crystal  symmetry  system  theory  remark  result
diamond-cubic Ge  Fd-3m  In on Ge's site next to Si on Ge's site, at the measured lattice, charge -1, C3v symmetry, atom: the defect's Si, with 3 Ge and 1 In as neighbours  r2SCAN  -  largest principal self-force constant with all other atoms frozen 12.8 eV/Å²; on-site force constant along the intermediate principal axis (all other atoms fixed) 12.7 eV/Å²; smallest eigenvalue of the on-site force-constant matrix with all other atoms held fixed 12.7 eV/Å²
non-crystalline In–Ga–Zn oxide with [In]:[Ga]:[Zn] = 2:1:3  -  O atom (bonded to 2 In, 1 Ga and 1 Zn; to 1 In, 1 Ga and 1 Zn without the defect; 2.82 Å from the defect) at interstitial H (charge -1; as a hydroxyl; nearest metals Zn at 2.3 Å, Zn at 2.3 Å, Zn at 2.5 Å, Zn at 2.6 Å and Zn at 2.8 Å)  LAK on r²SCAN geometries  such values missed their lab check; a learned potential made the glass; metals trap two of the electrons, and in HSE06 such forms are almost never as stable as charge +1; includes a lasting rearrangement of the glass  ¹⁷O quadrupolar coupling constant C_Q -4.03 MHz
amorphous In-Zn oxide (In:Zn = 2:1)  -  O atom (bonded to 1 In and 2 Zn; 3.65 Å from the defect) at an O vacancy (charge 0; the missing O was bonded to 3 In and 1 Zn; nearest metals Zn at 1.8 Å, In at 1.8 Å, In at 2.5 Å, In at 2.7 Å and Zn at 3.8 Å)  r2SCAN  such values missed their lab check; a learned potential made the glass  ¹⁷O quadrupolar coupling constant C_Q 3.55 MHz; asymmetry parameter η of the electric field gradient tensor 0.48
gas-phase protolysis MoHCp(CO)3 + HI → MoCpI(CO)3 + H2  -  -  r²SCAN-D4//ωB97X-D3(BJ)  the same calculation in ωB97M-V missed its lab check on transition metals' reaction enthalpies  298 K reaction enthalpy -59.8 kJ/mol
tetragonal ZrAl3 (zirconium trialuminide)  No. 139  cleavage along the (110) plane, D0₂₃ structure, one plane's atoms apportioned to both separated surfaces, each with Al outermost  PBEsol on rescaled r²SCAN geometries  not checked against measurements; may be of another magnetic state  relaxed cleavage energy (sum over both faces, 1×1 cell) 3.44 J/m²
hydroxylated monoclinic HfO2(-111), with 2.3 terminal OH and 2.3 bridging OH per nm²  -  reaction O-H* + Sb(NMe2)3 → O-Sb(NMe2)2* + HNMe2 (first ligand exchange), 1.31 nm² cell  RPBE//r²SCAN+rVV10  r2SCAN+rVV10 missed its lab check on barriers; the barrier may be largely the molecule's release from another site  activation energy with respect to the adsorbed reactant 0.17 eV; apparent activation energy (TS relative to the separated reactants) 0.61 eV; barrier for the back reaction of the adsorbed products 0.43 eV; maximum uphill energy along the full pathway through desorption, from any state to any later one 0.61 eV
polar orthorhombic (Pca21) Hf0.5Zr0.5O2 with Y on 3.12% of the cation sites and P on 3.12% of the cation sites  -  stress-free, one quasi-random Hf15Zr15YPO64 cell, uniform polarization reversal with the polar and spacer layers swapping roles  HSE06 on r²SCAN+rVV10 geometries  the band's highest image may be no saddle; another path to the same state is lower  calculated band gap (at the transition state) 5.7 eV
interstitial H in amorphous In-Mg oxide (In:Mg = 5:1)  -  145-atom sample no. 4, Fermi level at the conduction band minimum, against ½H2  DD-PBE0  a learned potential made the glass; not checked against measurements  formation energy at the most stable site in charge state +1 -0.85 eV; lowest formation energy over sites at charge -1, considering only hydride configurations at -1 0.89 eV
layered hexagonal (held flat) AlN with Mg on 25% of the cation sites and Zr on 25% of the cation sites, with the dopants filling whole columns along c  -  fully relaxed Al24Mg12Zr12N48 supercell  r2SCAN  the same calculation in HSE06 missed its lab check  calculated band gap (counting any defect levels) 2.0 eV
clean (10-10) facet of wurtzite-structure ZnO  -  ligand transfer O* + CH3COCl → O-CO(CH3)* + Cl*, which hands Cl to a top Zn atom (originally bonded to 3 O), surface area of 1.34 nm² per cell  ωB97M-V//r²SCAN+rVV10  not checked against measurements  initial-state adsorption energy E_ads (negative values indicate binding) -0.97 eV; reaction energy from the separated reactants to the product -3.14 eV; E_rxn at the lowest-energy site found, separated reactants → product -3.24 eV
dimerized Si0.5Ge0.5(100)-(2×1) with all dimer atoms singly capped by chlorine  -  etch step (*Ge)GeCl3 + *Si-Cl → *Ge-*Si + GeCl4(g), where the two that stay were already bonded before the step (GeCl4 leaving, with a neighbour's Cl; once the site has reacted with 2 HCl), starting coordination of the Ge site: 3 Cl at 2.15, 2.15, 2.16 Å + 1 Ge at 2.49 Å, scissile bond 2.49 Å, A_cell = 1.22 nm²  r²SCAN+rVV10  includes the strain of a crowded layer; its k-points omit Γ, so the gap may be too wide; one random arrangement of the alloy  highest occupied orbital energy of the initial slab on the absolute vacuum scale -6.39 eV; LUMO level of the slab before the etch step (E_vac = 0) -4.73 eV
α-Al2O3 (1-102) surface without adsorbates  -  etch step *OH + *OH → *O + H2O(g) (H2O forming from OH and a neighbouring OH; once the site has reacted with 2 HCl), simulation cell of 1.22 nm²  rev-vdW-DF2//r²SCAN+rVV10  not checked against measurements; the initial surface may have a lower form  ΔE_rxn (to separated products) 3.70 eV; ΔE_r with products still adsorbed 1.38 eV
α-cristobalite SiO2(101) slab terminated by 2.4 Me3SiO and 2.4 OH groups per nm² of surface  -  C atom (in a molecule with no bond to the surface; bonded to 3 H and C; C-C 1.54 Å; one of 5 alike) of intact adsorbed 2,2,6,6-tetramethyl-3,5-heptanedione (enol), θ = 0.61 nm⁻²  r²SCAN ΔSCF on r²SCAN+rVV10 geometries  its lab check passed, but had no case like this; one of several forms of this termination  E_B(C 1s) (adsorbate-free surface E_vac = 0, calibrated to one experimental line) 290.16 eV
2H-aluminum nitride  -  Be on the Al site neighboring B on the Al site, charge 0, spin 1/2, about C1 symmetry, nucleus: Al with 4 N at 1.87 to 1.95 Å, 1.95 Å from the atom with the most spin  DD-PBE0 on HSE06 geometries  the isotropic part lacks core polarization  ²⁷Al Fermi contact coupling A_iso -26.1 MHz; b(²⁷Al) = (A_∥ − A_iso)/2 0.83 MHz
cation-codoped polar orthorhombic Hf0.5Zr0.5O2 containing Sr (6.25% of cation sites) and Ta (12.5% of cation sites)  -  fully relaxed (zero stress), one Hf13Zr13Ta4Sr2O64 SQS realization, single ferroelectric domain, Voigt axes 1 ∥ long lattice vector and 3 ∥ P counted from fluorite  LDA  not checked against measurements  piezoelectric strain coefficient d33 -1.5 pm/V; piezoelectric strain coefficient d31 -1.4 pm/V; piezoelectric strain coefficient d32 -3.6 pm/V; piezoelectric strain coefficient d15 -0.4 pm/V; piezoelectric strain coefficient d24 12.5 pm/V; film piezoelectric modulus d33,f under substrate clamping, along c -3.13 pm/V
rhombohedral yttrium oxyfluoride  No. 166  Br on the F site  r2SCAN  -  number of unpaired electrons per defect of charge +2 0.0; number of unpaired electrons per defect of charge +1 1; number of unpaired electrons per defect of charge 0 0.0
rutile SnO2  P42/mnm  In on Sn's site next to In on Sn's site, charge -1, spin 1/2, about Cs symmetry, nucleus: Sn with 6 O at 2.05 to 2.08 Å, 4.76 Å from the atom with the most spin, mean of 2 alike  PBEsol on HSE06 geometries  the isotropic part lacks core polarization  a_iso(¹¹⁹Sn) 24.4 MHz; A_dip(¹¹⁹Sn) (A∥ = A_iso + 2A_dip) -0.34 MHz
monoclinic gallium oxide  -  Zn on the Ga site neighboring Mg on the Ga site, charge 0, spin 1, on the Ga site with 4 O at a mean 1.84 Å and the Ga site with 6 O at a mean 2.00 Å, about C1 symmetry, nucleus: Zn with 4 O at 1.86 to 2.01 Å, part of the defect, 1.98 Å from the atom with the most spin  HSE06  the ground state is unsure; the isotropic part lacks core polarization  isotropic hyperfine coupling constant of ⁶⁷Zn -13.5 MHz; axial component (A∥ − A_iso)/2 of the ⁶⁷Zn hyperfine tensor 0.72 MHz
pristine bixbyite-type Y2O3(111)  -  O atom (in C5HF6O2; bonded to C, and to Y of the surface) of reacted hexafluoroacetylacetone (enol) (split into C5HF6O2 (on Y) and H (on O)), θ = 0.52 nm⁻²  HSE06 ΔSCF on r²SCAN+rVV10 geometries  not checked against measurements; other products may be lower; less sure, as electrons probably drifted into a level that the hole pulls down  O 1s CLBE shift referenced to the O bonded to C in the free Hhfac molecule -1.54 eV
diamond (Fd-3m) with Ga on 3.12% of the C sites (5.5×10²¹ cm⁻³)  -  periodic array of neutral dopants, at the undoped r2SCAN lattice, no spin-orbit coupling  HSE06 on r²SCAN geometries  not checked against measurements; its carriers are neither clearly free nor bound  host-core-aligned shift of the conduction band minimum (CBM) with doping 0.232 eV; unfolded weight at the conduction band edge E_c 89 %; Ga contribution to the conduction band minimum 6.4 %
the product complex of the gas-phase ligand exchange InHCl2 + SiH4 → InH2Cl + SiH3Cl  -  singlet  PBE0-D3(BJ)//ωB97X-D3(BJ)  not checked against measurements  298 K enthalpy referenced to the isolated reactants -8.3 kJ/mol
zinc-blende GaAs  F-43m  F on As's site, charge 0, C2v symmetry, atom: the defect's F, with 2 Ga as neighbours  r2SCAN  -  highest local vibrational mode (LVM) frequency with only this atom allowed to move 262 cm^-1; ν̃_E (intermediate-stiffness axis, all other atoms fixed) 191 cm^-1; single-atom vibrational frequency in the softest direction with all other atoms frozen 144 cm^-1; Einstein frequency along the stiffest axis (all other atoms fixed, 64-site supercell, single k-point) 260 cm^-1
reactant complex of the gas-phase reaction Ru(C2H5)Cp(CO)2 + SiF(OH)(OSiH3)2 → Ru(OSiF(OSiH3)2)Cp(CO)2 + C2H6  -  singlet; second reactant: a molecular model of a silanol beside a fluoride; surface modeled: silica  r²SCAN-D4//ωB97X-D3(BJ)  not checked against measurements  298 K enthalpy referenced to the isolated reactants -25.3 kJ/mol
aqueous Si(SiH3)3-H + H2O reaction (Si-H cleavage, Si cluster model)  -  direct mechanism in pure water, no adduct, 2 extra explicit H2O  DLPNO-CCSD(T)/CBS//B3LYP-D4 plus ωB97M-V/SMD solvation  this method missed its lab check; the change with temperature is unreliable  log10 k (Eyring, per bond, k in s⁻¹, 80 °C, pure water) -14.1; log10 k (Eyring, per bond, k in s⁻¹, 160 °C, pure water) -10.8
cation-codoped polar orthorhombic ZrO2 containing Mg (6.25% of cation sites) and W (6.25% of cation sites)  -  fully relaxed (zero stress), one Zr28Mg2W2O64 SQS realization, single ferroelectric domain, Voigt axes 1 ∥ long lattice vector and 3 ∥ P counted from fluorite  HSE06  not checked against measurements  elastic stiffness coefficient c44 (Voigt notation) 82 GPa; elastic stiffness coefficient c55 (Voigt notation) 65 GPa; elastic stiffness coefficient c66 (Voigt notation) 105 GPa
amorphous Ga-Zn oxide (Ga:Zn = 5:1)  -  O atom (neighbours Ga at 1.88 Å (which has 5 O), Ga at 1.88 Å (5 O), Ga at 1.93 Å (5 O); 3.79 Å from the defect) at interstitial H (charge -1; as H on metal; nearest metals Ga at 1.6 Å, Ga at 2.1 Å, Ga at 2.5 Å, Ga at 3.0 Å and Ga at 3.7 Å)  r²SCAN ΔSCF  not checked against measurements; a learned potential made the glass; usually not the lowest form at this charge; includes a lasting rearrangement of the glass; without the cell's charged background, about 0.2 eV higher per unit of positive charge  XPS chemical shift ΔE_b of the O 1s level relative to its mean in the defect-free film -0.92 eV
non-crystalline In-Ga oxide of metal composition In:Ga = 1:2  -  O atom (bonded to 1 In and 2 Ga; 3.68 Å from the defect) at interstitial H (charge -1; as H on metal; nearest metals Ga at 1.8 Å, In at 2.0 Å, In at 2.7 Å, Ga at 3.2 Å and In at 3.4 Å)  LAK on r²SCAN geometries  such values missed their lab check; a learned potential made the glass; usually not the lowest form at this charge  ¹⁷O quadrupolar coupling constant C_Q 5.19 MHz
tetragonal MgZnSe2  No. 115  Sb on the Mg site, atomically ordered alloy  DD-RSH-CAM  -  ε(−/0) − E_v 3.15 eV; E_c − ε(−/0) 0.61 eV
In-adatom-stabilized clean InN(0001)-(2×2) surface  -  reaction PH3(g) → PH2* + H* (dissociative adsorption; PH2 goes to the In rest atom and H to the In adatom) at an adatom and the nearest rest atom (bare In and bare In), A = 1.30 nm² per surface cell  r²SCAN+rVV10  its electronic state is in doubt; the surface has already gained unpaired spins  ZPE(TS) − ZPE(adsorbed state) -0.15 eV; zero-point energy correction to the adsorption energy before reaction 0.08 eV
clean Cu(111)  -  Sb atom (bonded to 3 N, and to 2 Cu of the surface) of intact adsorbed Sb(NMe2)3, θ = 1.14 nm⁻²  PBEsol ΔSCF on r²SCAN+rVV10 geometries  its lab check passed, but had no case like this; its calibration, in a metal, may not carry over  Sb 3d5/2 binding energy (referenced to the Fermi level, calibrated to one measured line) 527.99 eV
non-crystalline In–Ga–Zn oxide with [In]:[Ga]:[Zn] = 1:1:2  -  Zn atom (bonded to 4 O; to 3 O without the defect; 3.65 Å from the defect) at an O vacancy (charge +2; the missing O was bonded to 4 Zn; nearest metals Zn at 2.2 Å, Zn at 2.5 Å, Zn at 2.6 Å, Ga at 3.3 Å and Ga at 3.6 Å)  r2SCAN  such values missed their lab check; a learned potential made the glass; the sign means little, as η is near 1  ⁶⁷Zn quadrupole coupling C_Q (eQV_zz/h) 32.4 MHz; asymmetry parameter η of the electric field gradient tensor 0.95
SiO2/4H-SiC structure (polar faces) after nitridation  -  C atom (bonded to 1 H at 1.09 Å and 3 Si at 1.99 to 2.02 Å; 2.9 Å from the defect's centre; 0.9 Å into the amorphous SiO2 from the interface at the Si face (0001) of 4H-SiC) at interstitial H (charge -1; 0.7 Å into the amorphous SiO2 from the interface at the Si face (0001) of 4H-SiC) in a stack  r²SCAN ΔSCF on HSE06 geometries  atoms' shifts narrowly missed their lab check; one small model of the interface  C 1s core-level shift (CLS) referenced to the same atom in the defect-free cell -1.19 eV